Simulation summary

1. rhombohedral BiAlO3 (space group R3c), Li substituting for Bi, 1 in 8: PBEsol substitution energy E_sub 1.54 eV